Simulation summary

## Ga at the (11-21)[1-100] symmetric tilt grain boundary in hcp Ru, substituting for Ru 1.9 Å from the boundary plane, one solute atom per 0.84 nm²
r²SCAN results
remark: this method missed its lab check
solute binding energy relative to a substitutional site in bulk Ru, negative if bound: -0.34 eV